Calculated properties

With r²SCAN, Reuss's bound at 300 K, we obtain for Hf3Zr3IrAl2 [P-62m] a r2SCAN Reuss-averaged bulk modulus at 300 K of 115.4 GPa.
Calculations on Tm2Ir5B4 [Fmmm] with r²SCAN, Reuss's bound at 300 K yield a r2SCAN Reuss-averaged bulk modulus at 300 K of 227.1 GPa.
With r²SCAN, Reuss's bound at 300 K, we obtain for Tm2NiPd3In2 [Pn-3m] a r2SCAN Reuss-averaged bulk modulus at 300 K of 113.6 GPa.
Calculations on BaCu2Se2 [I4/mmm] with r²SCAN, Reuss's bound at 300 K yield a r2SCAN Reuss-averaged bulk modulus at 300 K of 55.6 GPa.
With r²SCAN, Reuss's bound at 300 K, we obtain for Sc3Be8P8 [P-3m1] a r2SCAN Reuss-averaged bulk modulus at 300 K of 92.3 GPa.
With r²SCAN, Reuss's bound at 300 K, we obtain for L21 Co2MnSi a r2SCAN Reuss-averaged bulk modulus at 300 K of 226.8 GPa.
With r²SCAN, Reuss's bound at 300 K, we obtain for monoclinic NiP2 [C2/c] a r2SCAN Reuss-averaged bulk modulus at 300 K of 99.3 GPa.
Calculations on trinickel boride (Ni3B) [Pnma] with r²SCAN, Reuss's bound at 300 K yield a r2SCAN Reuss-averaged bulk modulus at 300 K of 237 GPa.
With r²SCAN, Reuss's bound at 300 K, we obtain for LiMgPdSn-type MnFeCoSi a r2SCAN Reuss-averaged bulk modulus at 300 K of 225.2 GPa.
With r²SCAN, Reuss's bound at 300 K, we obtain for anti-K2NiF4-type K4OBr2 a r2SCAN Reuss-averaged bulk modulus at 300 K of 15 GPa.
With r²SCAN, Reuss's bound at 300 K, we obtain for zinc blende beryllium sulfide [F-43m] a r2SCAN Reuss-averaged bulk modulus at 300 K of 93.7 GPa. Experimentally, it has a bulk modulus of 105 GPa.
With r²SCAN, Reuss's bound at 300 K, we obtain for Li2MgBr4 [Pmn2_1] a r2SCAN Reuss-averaged bulk modulus at 300 K of 9.3 GPa.
With r²SCAN, Reuss's bound at 300 K, we obtain for Ho2CrO6 [P21/m] a r2SCAN Reuss-averaged bulk modulus at 300 K of 66.4 GPa.
Calculations on Nb4SnB2S [P-6m2] with r²SCAN, Reuss's bound at 300 K yield a r2SCAN Reuss-averaged bulk modulus at 300 K of 165 GPa.
With r²SCAN+rVV10, Reuss's bound at 300 K, we obtain for B1 lanthanum monoselenide a r2SCAN Reuss-averaged bulk modulus at 300 K of 72.5 GPa. When it is measured, the bulk modulus is 74 GPa.
Calculations on RbBa2LuSi2O8 [C2/c] with r²SCAN, Reuss's bound at 300 K yield a r2SCAN Reuss-averaged bulk modulus at 300 K of 84.9 GPa.
Calculations on SmNbO4 [P21/c] with r²SCAN, Reuss's bound at 300 K yield a r2SCAN Reuss-averaged bulk modulus at 300 K of 133.6 GPa.
Calculations on Pt2AlSbO8 [Imm2] with r²SCAN, Reuss's bound at 300 K yield a r2SCAN Reuss-averaged bulk modulus at 300 K of 231.9 GPa.
Calculations on Y2Co3Al9 [Cmcm] with r²SCAN, Reuss's bound at 300 K yield a r2SCAN Reuss-averaged bulk modulus at 300 K of 113.9 GPa.
Calculations on DyGa3 [Pm-3m] with r²SCAN, Reuss's bound at 300 K yield a r2SCAN Reuss-averaged bulk modulus at 300 K of 70.1 GPa.
Calculations on Y2S3 [R-3c] with r²SCAN, Reuss's bound at 300 K yield a r2SCAN Reuss-averaged bulk modulus at 300 K of 74 GPa.
Calculations on HoPd2Si2 [I4/mmm] with r²SCAN, Reuss's bound at 300 K yield a r2SCAN Reuss-averaged bulk modulus at 300 K of 135.3 GPa.
With r²SCAN, Reuss's bound at 300 K, we obtain for K3Lu(BO3)2 [Pnma] a r2SCAN Reuss-averaged bulk modulus at 300 K of 59.4 GPa.